With r2SCAN+rVV10, we obtain for CdSbO2F [P2_1/m] a ΔH_f of -1.8 eV atom⁻¹. Calculations on a neutral N vacancy in ScTi9N9 [P-1] with r2SCAN yield a net moment change per monovacancy (ΔM_vac) of 0.00 Bohr magnetons. With r2SCAN, we obtain for a Ca2Pd12Ge7(12-31) slab [P-6] a surface energy per unit area of 1.1 J/m2. Calculations on Sr15Cu8MgIr8O48 [P1] with r2SCAN yield a bulk modulus B_0 of 130 GPa. With LDA, we obtain for a ThCr2Si2C(1 0 2) slab [P4/mmm] (spin polarization neglected) a surface energy per unit area of 2.4 J/m2. Calculations on TaNi3Ir4 [I4/mmm] with r2SCAN yield a modulus of elasticity in shear of 133 GPa and a Young's modulus (Y) of 344 GPa. Calculations on Ga [Cmce] with r2SCAN+rVV10 yield a net magnetization of 0.0 Bohr magnetons per atom. With r2SCAN+rVV10, we obtain for Sc3ZnO [Pm-3m] a bulk modulus B_0 of 111 GPa. With HSE06 with spin-orbit coupling where it matters, over all directions, we obtain for zinc germanate (Zn2GeO4) [R-3] a conduction-band effective mass of 0.33 mₑ. With r2SCAN, we obtain for La16MnPd31B32C16 [I-42m] a theoretical density of 7.87 g/cm^3, a decomposition energy (negative if stable) of 37 meV atom⁻¹, a cohesive energy of 5.92 eV atom⁻¹ and a density of states at the Fermi energy of 0.35 per eV per atom. Calculations on HfNF [P21/c] with HSE06 yield a ΔH_f of -2.7 eV atom⁻¹. With r2SCAN, we obtain for a CsCl-type HfRu(2 1 0) slab an E_vac − E_F of 3.8 eV.